{"compound": "Li5MoNAs2", "space_group": "P4/mmm", "method": "TPSS", "density of states within about 0.2 eV of the Fermi level [states/eV per atom]": 0.396}
{"compound": "trigonal Sn4PbGe3", "space_group": "P3m1", "method": "LDA", "density of states within about 0.2 eV of the Fermi level [states/eV per atom]": 0.136}
{"compound": "cubic Hf4CN3", "space_group": "Pm-3m", "system": "-0.5% isotropic strain within the (001) plane", "method": "LDA", "density of states within about 0.2 eV of the Fermi level [states/eV per atom]": 0.269}
{"compound": "rhombohedral ScNbCS", "space_group": "R3m", "method": "PBEsol", "density of states within about 0.2 eV of the Fermi level [states/eV per atom]": 0.307, "mean Fermi velocity [10⁵ m/s]": 3.240}
{"compound": "Pt3IrAl4", "space_group": "R3", "system": "-2% uniaxial strain along [0001]", "method": "r2SCAN+rVV10", "density of states within about 0.2 eV of the Fermi level [states/eV per atom]": 0.408, "energy relative to the unstrained cell [meV/atom]": 3.784, "uniaxial stress, positive in tension [GPa]": -4.247}
{"compound": "tetragonal Ti2Ag", "space_group": "I4/mmm", "system": "under 1.5 GPa", "method": "PBE", "density of states within about 0.2 eV of the Fermi level [states/eV per atom]": 0.732, "mean Fermi velocity [10⁵ m/s]": 3.244}
{"compound": "trigonal MoSnTe4", "space_group": "P3m1", "method": "r²SCAN", "density of states within about 0.2 eV of the Fermi level [states/eV per atom]": 0.624}
{"compound": "hexagonal Ru5Pt3", "space_group": "P-6m2", "system": "+2.4% isotropic strain within the (0001) plane", "method": "PBEsol", "density of states within about 0.2 eV of the Fermi level [states/eV per atom]": 1.154, "energy relative to the unstrained cell [meV/atom]": 26.53, "mean in-plane stress, positive in tension [GPa]": 12.11}
{"compound": "HgF", "space_group": "P63mc", "method": "r²SCAN", "density of states within about 0.2 eV of the Fermi level [states/eV per atom]": 0.265, "mean Fermi velocity [10⁵ m/s]": 7.439}
{"compound": "trigonal CuSb2GaTe5", "space_group": "P3m1", "system": "+3.6% (0001) biaxial strain, out-of-plane dimension fixed", "method": "PBE+D3(BJ)", "density of states within about 0.2 eV of the Fermi level [states/eV per atom]": 0.338, "mean in-plane stress, positive in tension [GPa]": 3.422}
{"compound": "trigonal VWS2Se2", "space_group": "P3m1", "system": "in the NbWS2Se2 lattice", "method": "rev-vdW-DF2", "density of states within about 0.2 eV of the Fermi level [states/eV per atom]": 0.315, "spin polarisation near the Fermi level [%]": -46.30, "largest spin moment on one atom [μB]": 0.753}
{"compound": "PbSrFeBiO6", "space_group": "F-43m", "system": "at 4 GPa", "method": "PBEsol", "density of states within about 0.2 eV of the Fermi level [states/eV per atom]": 0.237, "spin polarisation near the Fermi level [%]": -82.25, "largest spin moment on one atom [μB]": 2.207}
{"compound": "tetragonal HfZrAs3Se", "space_group": "P4mm", "system": "+1% isotropic strain within the (110) plane", "method": "r²SCAN", "density of states within about 0.2 eV of the Fermi level [states/eV per atom]": 0.170}
{"compound": "ZnSiN2", "space_group": "P-6m2", "system": "at 6 GPa", "method": "PBE+D3(BJ)", "density of states within about 0.2 eV of the Fermi level [states/eV per atom]": 0.259, "mean Fermi velocity [10⁵ m/s]": 5.308}
{"compound": "cubic LaFeTe3", "space_group": "Pm-3m", "method": "LDA", "density of states within about 0.2 eV of the Fermi level [states/eV per atom]": 1.398, "spin polarisation near the Fermi level [%]": -61.71, "largest spin moment on one atom [μB]": 1.827}
{"compound": "orthorhombic LuZrNbAl", "space_group": "Pmm2", "method": "PBEsol", "density of states within about 0.2 eV of the Fermi level [states/eV per atom]": 1.339, "mean Fermi velocity [10⁵ m/s]": 2.531}
{"compound": "tetragonal Na2Ti2Sb2O", "space_group": "I4/mmm", "system": "+1.2% isotropic strain within the (110) plane", "method": "LDA", "density of states within about 0.2 eV of the Fermi level [states/eV per atom]": 0.570, "largest spin moment on one atom [μB]": 0.000}
{"compound": "monoclinic Cu2NCl", "space_group": "C2", "system": "in the Cu2NBr lattice", "method": "PBE+D3", "remark": "doubtful", "density of states within about 0.2 eV of the Fermi level [states/eV per atom]": 0.245}
{"compound": "Pb2PdHgO4", "space_group": "P4/mmm", "method": "PBE", "remark": "doubtful", "density of states within about 0.2 eV of the Fermi level [states/eV per atom]": 0.203}
{"compound": "monoclinic Hf4ZnSn", "space_group": "C2/m", "system": "-3% isotropic strain within the (001) plane", "method": "PBEsol", "density of states within about 0.2 eV of the Fermi level [states/eV per atom]": 0.530, "energy relative to the unstrained cell [meV/atom]": 15.92, "mean in-plane stress, positive in tension [GPa]": -3.899}
{"compound": "orthorhombic MnFePtPd", "space_group": "Pmmm", "system": "in the MnFePtNi lattice", "method": "PBE", "density of states within about 0.2 eV of the Fermi level [states/eV per atom]": 1.114, "spin polarisation near the Fermi level [%]": -19.92, "largest spin moment on one atom [μB]": 3.261}
{"compound": "monoclinic W3Ge2Si4", "space_group": "C2/m", "method": "r²SCAN", "remark": "doubtful", "density of states within about 0.2 eV of the Fermi level [states/eV per atom]": 0.092}
{"compound": "AlGaCdS4", "system": "isolated sheet, in the AlGaMgS4 lattice", "method": "r²SCAN", "density of states within about 0.2 eV of the Fermi level [states/eV per atom]": 0.244}
{"compound": "hexagonal RuMo", "space_group": "P-6m2", "method": "PBEsol", "density of states within about 0.2 eV of the Fermi level [states/eV per atom]": 0.897, "mean Fermi velocity [10⁵ m/s]": 5.090, "Drude plasma energy (mean over directions) [eV]": 7.306, "Drude plasma energy (in the basal plane) [eV]": 7.632, "Drude plasma energy (along c) [eV]": 6.606, "resistivity times mean free path, ρλ (mean over directions) [10⁻¹⁶ Ω m²]": 5.863}